DFT results

GGA-PBEsol predicts that monoclinic ordered Ba0.5Sr0.5O2 (C2/m) (remark: without LO-TO splitting) has a highest phonon wavenumber at q = 0 (without LO–TO splitting) of 929 1/cm.